Computed values

## AlSb (aluminum antimonide), -0.8% axial strain in the [110] direction
GW (G0W0@PBEsol) results
theoretical direct gap E$_{g}$,dir: 2.012 eV
lab value: AlSb (F-43m): smallest direct gap = 2.22 eV (single crystal, 300 K, p-type, electroreflectance)

## diamond (carbon), (001) in-plane biaxial strain of -0.5%
PBE+D4 results
harmonic mean of the directional hole effective masses: 0.340 m_0
E(ε) − E(0): 1.058 meV/atom
half-trace of the in-plane stress tensor (compression negative): -5.944 GPa
lab value: unstrained C (diamond, Fd-3m): hole mass = 0.75 m_e (298 K)